Calculated properties

Crystal, Symmetry, System, Method, Atomic volume [Å³/atom]
AuGaSe2, P3m1, -, DFT (PBEsol), 25
β-InSe, P63/mmc, at 0.5 GPa, PBE+D3(BJ), 29
Pt2TlS3, P-3m1, +0.75% biaxial strain in the (0001) plane, DFT (PBE), 23
Ni3PdGe4, Pm, -, DFT (PBE), 15
TiAl3O6, R3, -, DFT (PBEsol), 9
BaSrHfTiO6, F-43m, -, DFT (PBEsol), 13
CsRbPb2I6, P4/mmm, -, DFT (PBEsol), 49
HLuO2, Pmn21, -, PET-OMAD-S (machine-learned potential), 11
PbZn2S2Se, P3m1, -, DFT (PBE), 26
GaAl3P3As, Cm, -, GFN1-xTB (tight binding), 22
half-Heusler MgPtSb, F-43m, -, AM05, 21
FePd3B4, Pm, -, PET-OMat-S (machine-learned potential), 10
Mn2ZrTiO6, R3, +0.75% biaxial strain in the (0001) plane, SevenNet-0 (machine-learned potential), 12
perovskite MgCNi3, -, at 6 GPa, SevenNet-0 (machine-learned potential), 11
Ni4GeSi, Pmc21, -0.8% biaxial strain in the (100) plane, PET-OMat-S (machine-learned potential), 11
HfZrO4, Pmmn, -1% uniaxial strain along [100], DFT (LDA), 11